Task: estimate the r2SCAN+rVV10 result for hydroxylated α-Al2O3(0001), with 15.3 bridging OH per nm², after replacing 10.2 OH per nm² by Br (1.37 nm² cell) (remark: a rebuilt layer, which a real surface needn't reach).
Answer: mean net Bader charge before modification, lifted surface Al atoms bonded to 4 added Br atoms 2.60 e and post-modification mean Bader charge, lifted surface Al bonded to 4 added Br 2.37 e

Q: What does r2SCAN+rVV10 give for rearranged OH-terminated amorphous InGaZnO4 after adsorption of 6.9 HF/nm² (in-plane supercell area: 1.16 nm2) (remark: a rebuilt layer, which a real surface needn't reach; one patch of a glass that a learned potential made)?
A: The mean net atomic charge (Bader) before modification, surface Zn that gains 1 added F neighbors is 1.34 e, the mean Bader charge of surface Zn bonded to 1 added F, after modification is 1.37 e, the mean interatomic distance, prior to modification, along the Zn–O back bonds that stay intact, for surface Zn binding 1 added F is 2.011 Å and the final mean length of surviving Zn–O back bonds at surface Zn coordinated by 1 added F is 1.946 Å.

Task: estimate the r2SCAN+rVV10 result for amine-functionalized monoclinic HfO2(001) with 3.8 NH2/nm² and 3.8 OH/nm², both in bridging sites, after HCl adsorption at 7.6 molecules/nm² (in-plane supercell area: 1.05 nm2) (remark: a rebuilt layer, which a real surface needn't reach; the starting surface has a lower form).
Answer: mean net atomic charge (Bader) before modification, surface O that gains 1 added H neighbors -1.29 e, mean Bader charge of surface O bonded to 1 added H, after modification -1.31 e, mean interatomic distance, prior to modification, along the O–Hf back bonds that stay intact, for surface O binding 1 added H 2.000 Å and final mean length of surviving O–Hf back bonds at surface O coordinated by 1 added H 2.141 Å

Task: estimate the r2SCAN+rVV10 result for bixbyite-type In2O3(111) with 1.7 HCl per nm² adsorbed on the clean surface (in-plane supercell area: 1.78 nm2).
Answer: mean net atomic charge (Bader) before modification, surface In that gains 1 added Cl neighbors 1.89 e, mean Bader charge of surface In bonded to 1 added Cl, after modification 1.93 e, mean interatomic distance, prior to modification, along the In–O back bonds that stay intact, for surface In binding 1 added Cl 2.152 Å and final mean length of surviving In–O back bonds at surface In coordinated by 1 added Cl 2.189 Å

Q: What does r2SCAN+rVV10 give for SiO2(101) (α-cristobalite, 4.9 single silanols per nm² as prepared) after adsorption of HCl to a coverage of 1.2 per nm² (in-plane supercell area: 1.63 nm2)?
A: The mean net atomic charge (Bader) before modification, surface Si that gains 1 added Cl neighbors is 3.35 e, the mean Bader charge of surface Si bonded to 1 added Cl, after modification is 3.30 e, the mean interatomic distance, prior to modification, along the Si–O back bonds that stay intact, for surface Si binding 1 added Cl is 1.619 Å and the final mean length of surviving Si–O back bonds at surface Si coordinated by 1 added Cl is 1.610 Å.

Q: What does r2SCAN+rVV10 give for Si(110), with one H on each top Si atom, after replacing 2.4 H per nm² by Cl (1.25 nm² cell)?
A: The mean net atomic charge (Bader) before modification, surface Si that gains 1 added Cl neighbors is 0.67 e, the mean Bader charge of surface Si bonded to 1 added Cl, after modification is 0.54 e, the starting mean length of the surviving Si–Si back bonds at surface Si to which 1 added Cl will be bonded is 2.346 Å and the mean bond distance from surface Si carrying 1 added Cl to its back-bonded Si neighbours, intact bonds, after modification is 2.346 Å.

Task: estimate the r2SCAN+rVV10 result for wurtzite ZnO(10-10) (initially clean) at a coverage of 8.9 HF/nm² (in-plane supercell area: 1.34 nm2) (remark: a rebuilt layer, which a real surface needn't reach).
Answer: mean net Bader charge before modification, lifted surface Zn atoms bonded to 3 added F atoms 1.24 e and post-modification mean Bader charge, lifted surface Zn bonded to 3 added F 1.43 e